Simulation summary

harmonic transition-state theory on optB88-vdW//rev-vdW-DF2 gives the dissociation of adsorbed SiI$_{2}$N(CH$_{3}$)$_{2}$ into adsorbed N(CH$_{3}$)$_{2}$ and SiI$_{2}$ on the Si-terminated (112) surface of tetragonal MoSi$_{2}$ (remark: the same calculation in rev-vdW-DF2 missed its lab check on barriers; a pose with a barely broken bond is lower) a log10 of the reverse rate coefficient in s⁻¹ per surface site at 300 °C, for unit coverages of the reacting species of 10.1.
harmonic transition-state theory on rev-vdW-DF2 predicts that the reaction Ti(Cp)* → Ti* + (Cp)* on Si-terminated C54-TiSi2(111) (remark: this method missed its lab check on barriers; the surface itself rearranges) has a log10 of the reverse rate coefficient in s⁻¹ per surface site at 300 °C, for unit coverages of the reacting species of 10.5.
harmonic transition-state theory on optB88-vdW//rev-vdW-DF2 gives the reaction SiHSiH* → 2 SiH* on Ru(10-15) (remark: the same calculation in rev-vdW-DF2 missed its lab check on barriers) a log10 of the reverse rate coefficient in s⁻¹ per surface site at 300 °C, for unit coverages of the reacting species of 4.6.
harmonic transition-state theory on r2SCAN+rVV10//rev-vdW-DF2 predicts that the decomposition of surface-bound CO$_{2}$ to surface-bound CO and O on Mo(110) with 5.3 coadsorbed C atoms per nm² (in-plane cell area 1.12 nm²) (remark: the same calculation in rev-vdW-DF2 missed its lab check on clean surfaces' barriers; the surface itself rearranges; the layer rearranges into a lower form than its reference; the layer has a lower arrangement that the search missed) has a log10 of the reverse rate coefficient in s⁻¹ per surface site at 300 °C, for unit coverages of the reacting species of -4.5.
harmonic transition-state theory on optB88-vdW//rev-vdW-DF2 predicts that the decomposition of SiI$_{3}$* to SiI$_{2}$* + I* over Co/Si-terminated CoSi(100) in the presence of preadsorbed atomic oxygen (7.7 atoms/nm²) (in-plane cell area 1.17 nm²) (remark: the same calculation in rev-vdW-DF2 missed its lab check on clean surfaces' barriers; the surface itself rearranges; the layer rearranges into a lower form than its reference; the layer rearranges into a higher form than its reference, and a lower one may exist; the layer has a lower arrangement that the search missed; the saddle has no imaginary mode on a rigid slab; may be too fast, as any rise to the separated fragments isn't counted) has a log10 of the reverse rate coefficient in s⁻¹ per surface site at 300 °C, for unit coverages of the reacting species of 3.1.
harmonic transition-state theory on RPBE//rev-vdW-DF2 gives hydrogen abstraction from HCOOH* by hfac* yielding HCOO* and Hhfac* on the (111) face of rhodium (Hhfac: hexafluoroacetylacetone (enol), hfac: hexafluoroacetylacetonate) a log10 of the reverse rate coefficient in s⁻¹ per surface site at 300 °C, for unit coverages of the reacting species of 9.0.
harmonic transition-state theory on rev-vdW-DF2 gives AlH(CH$_{3}$)$_{2}$I* ⟶ AlH(CH$_{3}$)$_{2}$* + I* at the Al-terminated (110) facet of γ-phase TiAl (remark: this method missed its lab check on barriers; only an estimate, as no saddle converged) a log10 of the reverse rate coefficient in s⁻¹ per surface site at 300 °C, for unit coverages of the reacting species of 9.7.
harmonic transition-state theory on optB88-vdW//rev-vdW-DF2 gives the elementary step AlH(CH$_{3}$)$_{2}$I* + * → AlH(CH$_{3}$)$_{2}$* + I* on Al$_{3}$Ti(110) with Al termination (remark: the same calculation in rev-vdW-DF2 missed its lab check on barriers; the path may not begin at the reactant's pose) a log10 of the reverse rate coefficient in s⁻¹ per surface site at 300 °C, for unit coverages of the reacting species of 10.8.